First-principles data

compound  space group  theory  result
Ti4FeSb2  I4/mcm  DFT-r2SCAN  hyperbolic window width ΔE 0.00 eV; C*$_{ab}$ 4; CIE 1976 lightness (L*) 78; redness (a*) 1; b* 4; lowest principal plasma energy 0.83 eV
Na$_2$SnBi$_3$  Pmn2$_1$  r2SCAN+rVV10  hyperbolic window width ΔE 0.00 eV; C*$_{ab}$ 1; CIE 1976 lightness (L*) 87; redness (a*) -1; b* 0.0; lowest principal plasma energy 2.96 eV
Cu3RuO6  R-3  DFT-r2SCAN  hyperbolic window width ΔE 0.00 eV; C*$_{ab}$ 8; CIE 1976 lightness (L*) 73; redness (a*) -4; b* 7; α$_{sol}$ (flat surface) 56 %
Sc$_4$NbOs$_4$Rh  P4/m  DFT-r2SCAN  hyperbolic window width ΔE 0.00 eV; C*$_{ab}$ 3; CIE 1976 lightness (L*) 76; redness (a*) 2; b* -3; lowest principal plasma energy 5.26 eV
Hf$_7$C$_5$Cl$_4$  P-3m1  DFT-r2SCAN  hyperbolic window width ΔE 0.00 eV; C*$_{ab}$ 20; CIE 1976 lightness (L*) 52; redness (a*) 3; b* -20; lowest principal plasma energy 0.23 eV
MgHg2  P4/nmm  DFT-r2SCAN  hyperbolic window width ΔE 0.00 eV; C*$_{ab}$ 1; CIE 1976 lightness (L*) 92; redness (a*) 0.00; b* 1; lowest principal plasma energy 6.13 eV
Li$_2$BaY$_2$Sc$_2$Te$_6$  R-3m  DFT-r2SCAN  hyperbolic window width ΔE 0.43 eV; C*$_{ab}$ 20; CIE 1976 lightness (L*) 40; redness (a*) 13; b* -15; lowest principal plasma energy 0.59 eV
AlTa3N4  Pm-3m  DFT-r2SCAN  hyperbolic window width ΔE 0.00 eV; C*$_{ab}$ 4; CIE 1976 lightness (L*) 97; redness (a*) -1; b* 4; lowest principal plasma energy 8.96 eV
SnMoO$_2$  C2/m  DFT-r2SCAN  hyperbolic window width ΔE 1.87 eV; C*$_{ab}$ 7; CIE 1976 lightness (L*) 75; redness (a*) 6; b* 4; lowest principal plasma energy 0.57 eV
TiRu$_7$O$_{16}$  Immm  DFT-r2SCAN  hyperbolic window width ΔE 0.00 eV; C*$_{ab}$ 12; CIE 1976 lightness (L*) 62; redness (a*) 10; b* 7; lowest principal plasma energy 1.86 eV
Ca$_2$Y$_6$SbSe$_7$  P6$_3$/mmc  DFT-r2SCAN  hyperbolic window width ΔE 0.00 eV; C*$_{ab}$ 4; CIE 1976 lightness (L*) 50; redness (a*) 3; b* 2; lowest principal plasma energy 1.92 eV
InTa$_2$Nb$_6$S$_{24}$  C2/m  DFT-r2SCAN  hyperbolic window width ΔE 1.39 eV; C*$_{ab}$ 11; CIE 1976 lightness (L*) 69; redness (a*) -1; b* 11; lowest principal plasma energy 1.27 eV
In$_2$SnTa$_2$O$_6$  R-3  r2SCAN+rVV10  hyperbolic window width ΔE 0.30 eV; C*$_{ab}$ 6; CIE 1976 lightness (L*) 72; redness (a*) 5; b* 4; lowest principal plasma energy 0.96 eV
Cu$_3$Ga  Pm-3m  DFT-r2SCAN  hyperbolic window width ΔE 0.00 eV; C*$_{ab}$ 4; CIE 1976 lightness (L*) 85; redness (a*) -4; b* 2; lowest principal plasma energy 8.95 eV
Ta$_5$Se$_8$  P-3m1  DFT-r2SCAN  hyperbolic window width ΔE 0.00 eV; C*$_{ab}$ 14; CIE 1976 lightness (L*) 70; redness (a*) 4; b* 13; lowest principal plasma energy 1.78 eV
Sr$_2$Te$_5$Cl$_2$  P2$_1$/c  DFT-r2SCAN  hyperbolic window width ΔE 3.38 eV; C*$_{ab}$ 4; CIE 1976 lightness (L*) 84; redness (a*) -1; b* 4; lowest principal plasma energy 0.01 eV
Zr$_2$CN  P6$_3$/mmc  DFT-r2SCAN  hyperbolic window width ΔE 0.27 eV; C*$_{ab}$ 4; CIE 1976 lightness (L*) 67; redness (a*) 4; b* 0.0; lowest principal plasma energy 3.60 eV
NaInBi  P4/nmm  r2SCAN+rVV10  hyperbolic window width ΔE 0.50 eV; C*$_{ab}$ 5; CIE 1976 lightness (L*) 73; redness (a*) 4; b* 2; lowest principal plasma energy 1.62 eV
Sr$_2$Pt$_7$AlAs$_3$  I-4m2  DFT-r2SCAN  hyperbolic window width ΔE 0.00 eV; C*$_{ab}$ 6; CIE 1976 lightness (L*) 77; redness (a*) 0.00; b* 6; lowest principal plasma energy 1.29 eV
MgTi$_3$N$_4$  I4/mmm  DFT-r2SCAN  hyperbolic window width ΔE 0.20 eV; C*$_{ab}$ 7; CIE 1976 lightness (L*) 53; redness (a*) 6; b* -5; lowest principal plasma energy 3.65 eV
Cu2AlO2  P-3m1  DFT-r2SCAN  hyperbolic window width ΔE 0.43 eV; C*$_{ab}$ 22; CIE 1976 lightness (L*) 64; redness (a*) 4; b* 22; lowest principal plasma energy 1.23 eV
NbSiSe  P4/nmm  DFT-r2SCAN  hyperbolic window width ΔE 0.24 eV; C*$_{ab}$ 7; CIE 1976 lightness (L*) 69; redness (a*) 3; b* -6; lowest principal plasma energy 1.31 eV
Ge$_3$NbN$_5$  P-3m1  DFT-r2SCAN  hyperbolic window width ΔE 0.00 eV; C*$_{ab}$ 5; CIE 1976 lightness (L*) 58; redness (a*) 1; b* 5; α$_{sol}$ (flat surface) 77 %
CuPdAl2O4  R-3m  DFT-r2SCAN  hyperbolic window width ΔE 0.59 eV; C*$_{ab}$ 4; CIE 1976 lightness (L*) 47; redness (a*) -4; b* 0.0; lowest principal plasma energy 0.03 eV